First-principles data

polar orthorhombic HfO₂ with Ce substituting for 6.25% of the cations, stress-free, one quasi-random Hf30Ce2O64 cell, uniform polarization reversal with the polar and spacer layers swapping roles by HSE06 on r²SCAN+rVV10 geometries (remark: not checked against measurements; may be too low, as this method's own top may lie elsewhere; another path to the same state is lower) => barrier height for polarization switching 40.2 meV per formula unit
otherwise H-covered 4H-SiC(000-1) with bilayer steps, reaction SiH2(g) + CH3* → CH2(SiH3)* (insertion in a surface bond) at a surface Si atom at a step's edge, a neighbouring Si bears H, 2.62 nm² cell by ωB97M-V//r²SCAN+rVV10 (remark: not checked against measurements; a structure isn't fully relaxed) => transition state energy with respect to the isolated reactants 0.78 eV
gaseous Co(allyl)(CO)2, name: (allyl)dicarbonylcobalt by ωB97M-V//ωB97X-D3(BJ) (remark: not checked against measurements) => vertical first electron affinity 0.06 eV, vertical detachment energy (VDE) of the anion 1.83 eV
gas-phase reaction GeMe3(OiPr) → GeMe3(OH) + propene by ωB97M-V//PBE0-D3(BJ) (remark: not checked against measurements) => 298 K reaction enthalpy 61.8 kJ/mol, Gibbs free energy of reaction at 298 K and 1 bar 8 kJ/mol, Gibbs free energy of reaction at 500 K and 1 bar -31 kJ/mol, Gibbs free energy of reaction at 700 K and 1 bar -70 kJ/mol
amorphous InGaZnO₄ with 6.9 OH/nm², reaction O-H* + SiMe3(NMe2) → O-SiMe3* + HNMe2 (SiMe3(NMe2) = (dimethylamino)trimethylsilane), 1.16 nm² cell by optB88-vdW//r²SCAN+rVV10 (remark: r2SCAN+rVV10 missed its lab check on barriers; one patch of a glass that a learned potential made; the slab has a lower form) => activation barrier relative to the adsorbed state 0.65 eV, TS energy relative to separated reactants -0.51 eV
clean amorphous HfO₂ surface, reaction Hf* + NbF5(g) → [1 Nb in Hf's place, with 1 F adsorbed]* + HfF4(g) at a top Hf atom (originally bonded to 5 O), 1.19 nm² cell by ωB97M-V//r²SCAN+rVV10 (remark: not checked against measurements; one patch of a glass that a learned potential made) => conversion-step reaction energy (negative = exothermic) -1.31 eV
gaseous [V(SMe)4]2 by ωB97M-V//PBE0-D3(BJ) (remark: a ground state's spin is unsure) => ground-state spin multiplicity 3
hydrogen-passivated (2×1) reconstruction of the silicon (001) surface, outside the reaction site, reaction SiHCl3(g) → SiHCl2* + Cl* (dissociative adsorption) at the two atoms of one dimer (bare Ge and bare Ge), 2.36 nm² cell by transition-state theory on r²SCAN+rVV10 (remark: this method missed its lab check on barriers) => base-10 logarithm of the rate constant (s⁻¹) at 800 °C, with the adsorbed state as the initial state 10.0, base-10 logarithm of the rate constant (s⁻¹) at 1000 °C, with the adsorbed state as the initial state 10.3
the reaction CH2CCH* → CH2CC* + H* on Mo/N-terminated β-Mo2N(001) by harmonic transition-state theory on RPBE//rev-vdW-DF2 (remark: the program warned about an electronic state) => log10 of the forward rate coefficient in s⁻¹ at 200 °C 10.8, log10 of the forward rate coefficient in s⁻¹ at 300 °C 11.2, log10 of the forward rate coefficient in s⁻¹ at 400 °C 11.5, common logarithm of the rate constant of the back reaction in s⁻¹ per site, at 300 °C and unit coverages 8.8
Ru(0001), with a quarter layer of O in hcp hollows (2×2), surface Ru atom (bonded to H and 9 Ru; 1.2 Å below the adsorbate-free surface's top heavy atom) beside the adsorbed product of the step N2H4 → NHNH2* + H* (N2H4 dissociates at a bond to H), coverage 0.99 per nm² by r²SCAN on r²SCAN+rVV10 geometries (remark: the product may have lower forms) => ground-state partial charge on Ru from Bader analysis 0.04 e, Bader charge of Ru with the core hole (hole charge included) -0.25 e
hydroxylated m-ZrO₂(1̄11) with 4.5 bridging OH/nm², band of the bend of OH bonded to two Zr (the higher in wavenumber of 2 such; 4 modes per cell) at the reacting site before the step O-H* + MoO2Cl2 → O-MoO2Cl* + HCl, 1.3 nm² cell by r²SCAN+rVV10 (remark: such values missed their lab check in r2SCAN+rVV10) => intensity-weighted harmonic frequency ΣI_iω_i/ΣI_i 771 cm-1, harmonic frequency with H replaced by D 572 cm-1
Si vacancy on Ni/Si-terminated fluorite NiSi2(331), ideal cut, lowest-energy termination by PBEsol + transition-state theory with r²SCAN vibrations (remark: the same calculation in r2SCAN missed its lab check on pure metals' adatoms; which defect holds an off-stoichiometry is unsure; this ideal face wouldn't be stable in equilibrium) => base-10 logarithm of the surface mass-transport coefficient δD in cm³ s⁻¹ across [1̄10] at 100 °C, stoichiometric material -43.9, base-10 logarithm of the surface mass-transport coefficient δD in cm³ s⁻¹ across [1̄10] at 300 °C, stoichiometric material -31.3, base-10 logarithm of the surface mass-transport coefficient δD in cm³ s⁻¹ across [1̄10] at 400 °C, stoichiometric material -27.8
a-InGaO (In:Ga = 1:5), Ga atom (bonded to 6 O; 3.66 Å from the defect) at an O vacancy holding one H (charge -1; as H on metal; the missing O was bonded to 1 In and 3 Ga; nearest metals Ga at 1.5 Å, Ga at 2.1 Å, Ga at 2.1 Å, In at 2.3 Å and In at 3.5 Å) by HSE06 on r²SCAN geometries (remark: such values missed their lab check; a learned potential made the glass; metals trap two of the electrons, and in HSE06 such forms are almost never as stable as charge +1) => ⁷¹Ga NMR quadrupolar coupling parameter C_Q -16.7 MHz
amorphous indium gallium zinc oxide with an atomic ratio of In:Ga:Zn = 1:3:2, Zn atom (bonded to 4 O at 1.93 to 2.00 Å), defect-free, quenched sample 7 by HSE06 on r²SCAN geometries (remark: such values missed their lab check; a learned potential made the glass) => ⁶⁷Zn quadrupole coupling constant (C_Q) 15.1 MHz
α-Al₂O₃, iron at the aluminum position, charge +2, spin 3/2, about C3 symmetry, nucleus: O with 4 Al at 1.84 to 2.00 Å, 3.51 Å from the atom with the most spin, mean of 3 alike by r²SCAN on HSE06 geometries (remark: in a test radical the isotropic part was over 25% off the all-electron value) => ¹⁷O A_iso -0.98 MHz, ¹⁷O axial hyperfine parameter b with A∥ = a + 2b -0.74 MHz
β-Si₃N₄(0001) with 6.0 OH/nm² and 6.0 NH/nm², reaction C3H9OSi* + H* → C3H10OSi at a full inhibitor layer of (dimethylamino)trimethylsilane (bound by SiMe3(NMe2) + H* → SiC3H9* + C2H7N; 2.0 per nm²), 1.50 nm² cell by transition-state theory on r²SCAN+rVV10 (remark: this method missed its lab check on layers' densities and losses; no saddle was found; the product isn't quite the equation's; the slab has a lower form) => base-10 logarithm of the per-site net rate in s⁻¹ at 150 °C, assuming no competing reactions -31.3, base-10 logarithm of the per-site net rate in s⁻¹ at 250 °C, assuming no competing reactions -21.7, base-10 logarithm of the per-site net rate in s⁻¹ at 350 °C, assuming no competing reactions -15.1, base-10 logarithm of the per-site net rate in s⁻¹ at 450 °C, assuming no competing reactions -10.4
gas-phase electron-impact dissociative ionization e + TaCl₂(NH₂) → TaCl(NH₂)⁺ + Cl + 2e by PBE0-D3(BJ)//ωB97X-D3(BJ) (remark: not checked against measurements; a ground state's spin is unsure) => thermochemical onset at 0 K 11.96 eV
cubic Ir (space group Fm3̄m), freestanding 1.11 nm (111) film, 5 atomic layers, with 7.8 H atoms/nm² adsorbed in an ordered layer on the top face, 300 K, current along [1-21] by PBEsol on rescaled r²SCAN geometries (remark: not checked against measurements) => Sharvin conductance per width GSh/W at a Fermi-level offset of -0.2 eV 22.3 G₀/nm, Sharvin conductance per width GSh/W at a Fermi-level offset of -0.1 eV 22.8 G₀/nm, Sharvin conductance per width GSh/W at a Fermi-level offset of +0.1 eV 20.2 G₀/nm, Sharvin conductance per width GSh/W at a Fermi-level offset of +0.2 eV 21.0 G₀/nm
amorphous indium gallium zinc oxide with an atomic ratio of In:Ga:Zn = 4:2:3, 24 Zn atoms, defect-free, quenched sample 5 by HSE06 on r²SCAN geometries (remark: such values missed their lab check; a learned potential made the glass) => all-site mean magnitude of C_Q (eQV_zz/h) for ⁶⁷Zn 21.4 MHz, mean absolute ⁶⁷Zn C_Q of the 19 ZnO4 sites 21.9 MHz, mean absolute ⁶⁷Zn C_Q of the 5 ZnO5 sites 19.4 MHz
•Ga≡N3 defect near the interface of SiO₂ on polar-face GaN, 0.7 Å into the GaN from interface 1, the Ga face, (0001), of GaN against SiO2, total charge 0, reaction: Ga• + H2 → Ga-H + H by HISS + transition-state theory with a kT/h prefactor (remark: one path at one site in one model; the released atom ends up bonded, not free; more than one step, with one saddle converged; not checked against measurements) => log10 kr (s⁻¹, ZPE-corrected, T = 125 °C) 5.2, log10 kr (s⁻¹, ZPE-corrected, T = 400 °C) 8.6
α-cristobalite SiO₂(101) slab with single (Q3) silanols at a coverage of 4.9 nm⁻², O atom (in C3H11HfO6Ti; bonded to C, Ti and Hf) of the adsorbed product of the step Hf-O-H* + Ti(OMe)4 → Hf-O-Ti(OMe)3* + MeOH (earlier: HfCl4 binds at O-H and loses Cl as HCl, then H2O replaces the grafted group's Cl with OH, releasing HCl (three times)), coverage 0.61 per nm² by PBEsol ΔSCF on r²SCAN+rVV10 geometries (remark: not checked against measurements; the product may have lower forms) => core-level O 1s binding-energy shift (relative to O bonded to C and Ti in gaseous Ti(OMe)4) 1.13 eV
ligand-transfer intermediate in the gas-phase reaction MoO₂I₂ + Al(CH₃)₂Cl → MoO₂ClI + Al(CH₃)₂I, singlet, with both the old and the new bonds by ωB97X-D3(BJ) => ΔS(298 K, 1 bar) relative to separated reactants -175.9 J/(mol K), overall charge on the first reactant's atoms by Hirshfeld (stockholder) partitioning 0.07 e
loss of one F atom from adsorbed SiF₃ to the surface, forming SiF₂* and F*, on Si-terminated Mo₃Si(110) by harmonic transition-state theory on rev-vdW-DF2 (remark: this method missed its lab check on barriers) => log10 of the forward rate coefficient in s⁻¹ at 200 °C 8.0, log10 of the forward rate coefficient in s⁻¹ at 300 °C 8.8, log10 of the forward rate coefficient in s⁻¹ at 400 °C 9.4, common logarithm of the rate constant of the back reaction in s⁻¹ per site, at 300 °C and unit coverages 11.7
amorphous In-Ga-Zn oxide (In:Ga:Zn = 1:1:4), O atom (bonded to 2 Ga and 1 Zn; 3.82 Å from the defect) at an O vacancy holding one H (charge -1; as H on metal; the missing O was bonded to 1 In and 3 Zn; nearest metals Ga at 1.5 Å, In at 1.8 Å, Zn at 2.5 Å, Zn at 2.6 Å and Zn at 3.3 Å) by LAK on r²SCAN geometries (remark: such values missed their lab check; a learned potential made the glass; metals trap two of the electrons, and in HSE06 such forms are almost never as stable as charge +1) => C_Q(¹⁷O) 4.95 MHz